At the DFT-PBEsol level, the (110) surface of LuAu2In (Fm-3m) (4.9 Å film) (remark: doubtful: it includes the strain energy of another functional's geometry) shows a surface energy per unit area of 1.31 J/m^2.
According to DFT-PBEsol, O2V (010) (Pnma, No. 62) (5.7 Å thick) has a surface energy per unit area of 0.30 J/m^2.